a free-standing (100) film of 6 cation layers cut from rutile (P42/mnm) TiO2, at -2% biaxial strain, bare by r2SCAN+rVV10 (remark: not checked against measurements) → longitudinal in-plane stress along the cell's 2.89 Å side in an equally strained bulk crystal (tension taken as positive) -9.62 GPa, yy component of the bulk stress tensor at equal strain (x along the 2.89 Å cell vector, z along the film normal, positive for tension) -3.49 GPa, in-plane shear stress along the 2.89 Å cell axis (absolute value, bulk reference at the same strain) 0.14 GPa, diagonal component of the surface stress tensor along the 2.89 Å cell edge (tension positive) 2.00 N/m, surface stress in the in-plane direction orthogonal to the 2.89 Å edge of the surface cell (positive values tensile) -1.00 N/m, magnitude of the surface stress f_xy (x along the 2.89 Å cell edge) 0.07 N/m